formula	space group	case	functional	adsorption energy of intact H2 (r²SCAN) [eV]
wolframite-type indium vanadate(010) slab	#13	-	DFT (r2SCAN)	-0.07
copper magnesium oxide (CuMg5O6)	#12	(131)-oriented surface	DFT (r2SCAN)	-0.06
actinium nitride (AcN2)	#15	(10-1)-oriented surface	DFT (r2SCAN)	-0.15
La4ON3	Cmmm	(010) surface	DFT (r2SCAN)	-0.06
yttrium hafnium nitride (YHf3N4)	#12	(101)-oriented surface	DFT (r2SCAN)	-0.09
intermetallic Ca3Cu2Al7(10-11) slab	#166	-	DFT (r2SCAN)	-0.10
Rh2In5	C2/m	(31-1) surface	DFT (r2SCAN)	-0.33
strontium metaniobate(101) slab	#14	-	DFT (r2SCAN)	-0.13